DFT results

crystal  symmetry  system  theory  remark  result
Sb₄Se₃  R-3m  +1.5% (0001) biaxial strain  rev-vdW-DF2  -  a-axis lattice constant 4.229 Å; unit-cell parameter c 38.70 Å; ρ_calc 6.018 g/cm^3; ⟨d_NN⟩ 2.900 Å; shortest bond length from Sb to its first coordination sphere 2.861 Å; maximum first-shell bond length around antimony 3.026 Å
C₁₀H₄Cl₅NO₂S  P-1  under uniaxial strain of -3% in the [001] direction, other dimensions fixed  r2SCAN+D3(BJ)  doubtful  directionally averaged hole effective mass (harmonic mean) 3.504 m0